DFT results

* InN (P63mc) with Ge on 1.39% of the In sites (4.5×10²⁰ cm⁻³), periodic array of neutral dopants, at the undoped r2SCAN lattice, no spin-orbit coupling: LAK on r2SCAN geometries (remark: the same calculation in HSE06 missed its lab check) free-carrier optical mass for light polarised along c (rigid-band host, equal electron concentration) 0.307 m_e, optical effective mass normal to c of the undoped host at the same electron density in the rigid-band approximation 0.334 m_e
* rutile GeO2 (P42/mnm) with Sb on 4.17% of the Ge sites (1.5×10²¹ cm⁻³), periodic array of neutral dopants, at the undoped r2SCAN lattice, no spin-orbit coupling: DFT (r2SCAN) (remark: the same calculation in HSE06 missed its lab check) free-carrier optical mass for light polarised along c (rigid-band host, equal electron concentration) 0.430 m_e, optical effective mass normal to c of the undoped host at the same electron density in the rigid-band approximation 0.530 m_e
* ZnO:P (P63mc, [P] = 2.6×10²¹ cm⁻³, 6.25% of Zn sites), neutral dopants in periodic images, cell of undoped host at r2SCAN, C$_s$, no SOC: TASK on r2SCAN geometries (remark: the same calculation in HSE06 missed its lab check) free-carrier optical mass for light polarised along c (rigid-band host, equal electron concentration) 0.545 m_e, optical effective mass normal to c of the undoped host at the same electron density in the rigid-band approximation 0.567 m_e
* Zr-doped Zn$_2$SnO$_4$ (P$_{4122}$) with 3.12% of the Zn sites substituted (7.7×10²⁰ cm⁻³), periodically repeated neutral dopants, site with 6 O neighbors and point symmetry 2, r2SCAN lattice constants of the pristine host, no SOC: TASK on r2SCAN geometries (remark: the same calculation in HSE06 missed its lab check; another form is close in energy, and other methods may prefer it) free-carrier optical mass for light polarised along c (rigid-band host, equal electron concentration) 0.482 m_e, optical effective mass normal to c of the undoped host at the same electron density in the rigid-band approximation 0.489 m_e
* Zn2SnO4 (P4122) with Ce on 6.25% of the Zn sites (1.5×10²¹ cm⁻³), periodic array of neutral dopants, site beside 4 O, at the undoped r2SCAN lattice, site symmetry 2, no spin-orbit coupling: DFT (r2SCAN) (remark: the same calculation in HSE06 missed its lab check) free-carrier optical mass for light polarised along c (rigid-band host, equal electron concentration) 0.465 m_e, optical effective mass normal to c of the undoped host at the same electron density in the rigid-band approximation 0.474 m_e